Simulation summary

[PET-OMAD-S (machine-learned potential)] AlInTe3 [R-3]: lowest optical phonon at the zone centre (negative if imaginary) = 39.47 cm⁻¹
[DFT (PBEsol)] CoZn5O6 [P3m1], -1% biaxial strain in the (0001) plane (remark: doubtful): density of states within about 0.4 eV of the Fermi level = 0.183 states/eV per atom, spin polarisation near the Fermi level = -80.01 %